DFT results

monoclinic Y₄TeSe₃At₄ [Cm] / rev-vdW-DF2 / mean atomic volume: 36.2 Å³/atom